Computed values

[optB88-vdW//rev-vdW-DF2] dissociation of adsorbed Al(CH3)3F into adsorbed Al(CH3)3 and F on Rh(111) (remark: the same calculation in rev-vdW-DF2 missed its lab check; a bond is so stretched that an adsorbate may be little more than its pieces; a pose with a barely broken bond is lower; only an estimate, as no saddle converged): barrier height from the adsorbed reactant to the transition state = 0.45 eV
[optB88-vdW//rev-vdW-DF2] surface reaction cyclo[CH2CH2CH2CH2CH2CH2CH2CH]* → cyclo[CH2CH2CH2CH2CH2CH2CHCH]* + H* on a θ-CuAl2(001) surface terminated by Al (remark: the same calculation in rev-vdW-DF2 missed its lab check): barrier height from the adsorbed reactant to the transition state = 1.06 eV
[RPBE//rev-vdW-DF2] the reaction SiH3N(CH3)2* → SiH2N(CH3)2* + H* on Ru/Si-terminated CsCl-type RuSi(110) (remark: the saddle has no imaginary mode on a rigid slab; it probably has a faster way to split): barrier height from the adsorbed reactant to the transition state = 0.16 eV, transition-state energy relative to the gas-phase reactant = -0.73 eV
[RPBE//rev-vdW-DF2] the reaction Si(CH3)2(OC(CH3)(CHC(CH3)(O)))* → Si(CH3)(OC(CH3)(CHC(CH3)(O)))* + CH3* on Ru(0001): barrier height from the adsorbed reactant to the transition state = 0.28 eV
[rev-vdW-DF2] CHCH(O)CHCHC* fragmentation step giving CCHCHCHO* + CH* on an W(110) slab (remark: this method missed its lab check): barrier height from the adsorbed reactant to the transition state = 0.36 eV
[r²SCAN+rVV10//rev-vdW-DF2] H transfer from adsorbed HCN to the Mo/Si-terminated tetragonal MoSi2(110) surface to give CN* and H* (remark: the same calculation in rev-vdW-DF2 missed its lab check; a much lower path may exist): barrier height from the adsorbed reactant to the transition state = 1.68 eV, transition-state energy relative to the gas-phase reactant = -0.71 eV
[r²SCAN+rVV10//rev-vdW-DF2] CHNH* → CH* + NH* step on the Al-terminated (110) facet of γ-TiAl (remark: the same calculation in rev-vdW-DF2 missed its lab check; the slab's lower magnetic state isn't used): barrier height from the adsorbed reactant to the transition state = 0.35 eV
[r²SCAN+rVV10//rev-vdW-DF2] elementary reaction SiH* → H* + Si* on the Si-terminated (011) surface of PtSi in the b < a < c axis setting (remark: the same calculation in rev-vdW-DF2 missed its lab check): barrier height from the adsorbed reactant to the transition state = 0.49 eV
[RPBE//rev-vdW-DF2] the reaction SiCl2I* → SiClI* + Cl* on Si-terminated C49-TiSi2(021) (axes a < c < b) (remark: the surface itself rearranges; a bond is so stretched that an adsorbate may be little more than its pieces; the barrier may be far too high, as the path may not begin at the reactant's lowest pose): barrier height from the adsorbed reactant to the transition state = 0.36 eV
[r²SCAN+rVV10//rev-vdW-DF2] the reaction CH2CCH* → CHCCH* + H* on Mo(110) (remark: the same calculation in rev-vdW-DF2 missed its lab check): barrier height from the adsorbed reactant to the transition state = 0.66 eV
[optB88-vdW//rev-vdW-DF2] surface reaction Mo(NH)I2(ads) → Mo(HI)NI(ads) on Mo/N-terminated β-Mo2N(001) (remark: the same calculation in rev-vdW-DF2 missed its lab check; the program warned about an electronic state; only an estimate, as no saddle converged; a reactant or product has no intact minimum): barrier height from the adsorbed reactant to the transition state = 2.52 eV
[rev-vdW-DF2] Ir(CH2CHCH2)* → Ir* + CH2CHCH2* on the Ir(111) surface (remark: this method missed its lab check): barrier height from the adsorbed reactant to the transition state = 1.07 eV
[rev-vdW-DF2] Al(CH3CH(CH2)CH3)Br* → Al(CH3CH(CH2)CH3)* + Br* on the Al/Sc-terminated Al3Sc(111) surface (remark: this method missed its lab check): barrier height from the adsorbed reactant to the transition state = 0.11 eV
[optB88-vdW//rev-vdW-DF2] hydrogen transfer from adsorbed CH2CH to the N-terminated ε-TaN(10-11) surface to form adsorbed CH2C (remark: the same calculation in rev-vdW-DF2 missed its lab check): barrier height from the adsorbed reactant to the transition state = 0.89 eV
[RPBE//rev-vdW-DF2] reaction Ni(CH3N(CH3)CH2CHN(CH3)CH3)* → Ni* + CH3N(CH3)CH2CHN(CH3)CH3* on Ni-terminated δ-Ni2Si(100) (axes b < a < c): barrier height from the adsorbed reactant to the transition state = 0.67 eV
[r²SCAN+rVV10//rev-vdW-DF2] the reaction Ti(NH)I* → Ti(HI)N* on N/Ti-terminated TiN(100) (remark: the same calculation in rev-vdW-DF2 missed its lab check): barrier height from the adsorbed reactant to the transition state = 3.38 eV
[RPBE//rev-vdW-DF2] dissociation of adsorbed NHNH into adsorbed NHN and H on Pt(111): barrier height from the adsorbed reactant to the transition state = 0.65 eV, transition-state energy relative to the gas-phase reactant = 0.02 eV
[r²SCAN+rVV10//rev-vdW-DF2] Al(N(CH3)3)* dissociating to Al* + N(CH3)3* on NiAl(110) terminated by both Al and Ni (remark: the same calculation in rev-vdW-DF2 missed its lab check): barrier height from the adsorbed reactant to the transition state = 1.28 eV
[rev-vdW-DF2] dissociation of surface-bound cyclo[C(CH2CH3)(SiI)CHCHCHCH] into cyclo[C(CH2CH3)(Si)CHCHCHCH]* and I* on CoSi2(111) terminated by Si (remark: this method missed its lab check; the saddle has no imaginary mode on a rigid slab; an earlier saddle may be higher): barrier height from the adsorbed reactant to the transition state = 0.37 eV
[RPBE//rev-vdW-DF2] the reaction SiH2CH2CHCH2* → CH2CHCH2* + SiH2* on Co/Si-terminated CoSi(100): barrier height from the adsorbed reactant to the transition state = 1.08 eV
[rev-vdW-DF2] the reaction SiClI* → SiCl* + I* on Ni/Si-terminated NiSi(111) (remark: this method missed its lab check; the surface itself rearranges; a bond is so stretched that an adsorbate may be little more than its pieces; the saddle has no imaginary mode on a rigid slab; the barrier may be too low, as DFT didn't follow the whole path): barrier height from the adsorbed reactant to the transition state = 0.03 eV
[optB88-vdW//rev-vdW-DF2] elementary step CH3CHO* + * → CH3CO* + H* on RuAl(100) with Al termination (remark: the same calculation in rev-vdW-DF2 missed its lab check): barrier height from the adsorbed reactant to the transition state = 0.70 eV, transition-state energy relative to the gas-phase reactant = -1.11 eV
[r²SCAN+rVV10//rev-vdW-DF2] the reaction CH3N* → CH3* + N* on Si-terminated tetragonal WSi2(112) (remark: the same calculation in rev-vdW-DF2 missed its lab check): barrier height from the adsorbed reactant to the transition state = 2.11 eV